DFT results

We ran r²SCAN on interstitial hydrogen near the interface between amorphous Al$_{2}$O$_{3}$ and bixbyite In$_{2}$O$_{3}$(001) (7.3 Å into the bixbyite In2O3 from interface 1, bonded to 1 O at charge +1, bonded to 2 In at charge -1) (remark: one site in one model; shallow levels aren't counted; its depth differs with its charge) and found that its lowest-energy charge state throughout the gap of In$_{2}$O$_{3}$ (bixbyite) is 1 e.